First-principles data

Within DFT-r2SCAN, the (11-20) Ga4InAs2Sb3 surface (R3m) (6.4 Å thick film) is found to have an average nearest-neighbor distance of 2.560 angstrom, a slab thickness between the outermost nuclei of 4.901 angstrom and a min. internuclear distance of 2.416 angstrom.

A thin film exposing the (110) face of GaNiTa (ca. 12 Å thick, outermost gallium exchanged for indium) was studied in DFT-PBEsol, where its average nearest-neighbor distance equals 2.486 angstrom, its thickness excluding van der Waals radii equals 11.13 angstrom and its d_NN between a substituted site and the rest of the film equals 2.590 angstrom.

Within DFT-r2SCAN, the (11-20) W4C3 surface (R-3m) (6.0 Å thick film) is found to have an average nearest-neighbor distance of 2.054 angstrom, a slab thickness between the outermost nuclei of 4.849 angstrom and a min. internuclear distance of 2.002 angstrom.

The (001) surface of TaIrSi (Pnma) (3.6 Å film) was studied in DFT-r2SCAN, where its average nearest-neighbor distance equals 2.430 angstrom, its slab thickness between the outermost nuclei equals 2.258 angstrom and its min. internuclear distance equals 2.327 angstrom.

the (1 1 0) Ir2MnHf surface (Fm-3m) (8.9 Å thick film) was studied in DFT-r2SCAN, where its average nearest-neighbor distance equals 2.672 angstrom, its slab thickness between the outermost nuclei equals 7.028 angstrom and its min. internuclear distance equals 2.615 angstrom.

Within DFT-PBEsol, the (0 0 1) SrP2 surface (P2_1/c) (5.9 Å thick film) is found to have an average nearest-neighbor distance of 2.424 angstrom, a slab thickness between the outermost nuclei of 5.635 angstrom and a min. internuclear distance of 2.118 angstrom.

the (1 0 0) CrNa2O4 surface (I-42m) (11.0 Å thick film) was studied in DFT-HSE06, where its average nearest-neighbor distance equals 1.799 angstrom, its slab thickness between the outermost nuclei equals 9.811 angstrom and its min. internuclear distance equals 1.618 angstrom.

Within DFT-PBEsol, the (1 1 0) Al5NiCoRu3 surface (P4mm) (4.2 Å thick film) is found to have an average nearest-neighbor distance of 2.457 angstrom, a slab thickness between the outermost nuclei of 2.312 angstrom and a min. internuclear distance of 2.383 angstrom.

Within DFT-PBEsol, the (0 1 0) Al6NiTi surface (C2/m) (9.8 Å thick film) is found to have an average nearest-neighbor distance of 2.587 angstrom, a slab thickness between the outermost nuclei of 8.444 angstrom and a min. internuclear distance of 2.366 angstrom.

Within DFT-r2SCAN, the (1 0 0) NiPt2Ta surface (Pmmn) (4.4 Å thick film) is found to have an average nearest-neighbor distance of 2.543 angstrom, a slab thickness between the outermost nuclei of 2.345 angstrom and a min. internuclear distance of 2.506 angstrom.

the (1 1 0) CuPdIrTi surface (F-43m) (8.5 Å thick film) was studied in DFT-r2SCAN, where its average nearest-neighbor distance equals 2.557 angstrom, its slab thickness between the outermost nuclei equals 6.825 angstrom and its min. internuclear distance equals 2.517 angstrom.

Within DFT-HSE06, the (1 0 0) AgSrTeF surface (P4/nmm) (8.6 Å thick film) is found to have an average nearest-neighbor distance of 2.579 angstrom, a slab thickness between the outermost nuclei of 6.787 angstrom and a min. internuclear distance of 2.331 angstrom.

Within DFT-r2SCAN, the (0 0 1) W5V4 surface (C2/m) (13.0 Å thick film) is found to have an average nearest-neighbor distance of 2.578 angstrom, a slab thickness between the outermost nuclei of 12.06 angstrom and a min. internuclear distance of 2.511 angstrom.

Within DFT-r2SCAN, the (1 1 0) W5V4Nb surface (P4/mmm) (8.7 Å thick film) is found to have an average nearest-neighbor distance of 2.604 angstrom, a slab thickness between the outermost nuclei of 6.858 angstrom and a min. internuclear distance of 2.569 angstrom.

the (1 0 0) ordered Ta0.5Nb1.5C surface (Pmn2_1) (9.2 Å thick film) was studied in DFT-r2SCAN, where its average nearest-neighbor distance equals 2.128 angstrom, its slab thickness between the outermost nuclei equals 7.723 angstrom and its min. internuclear distance equals 2.050 angstrom.

Within DFT-r2SCAN, the (100) surface of LaZnNiGe2 (I-4m2) (8.3 Å film) is found to have an average nearest-neighbor distance of 2.538 angstrom, a slab thickness between the outermost nuclei of 6.976 angstrom and a min. internuclear distance of 2.366 angstrom.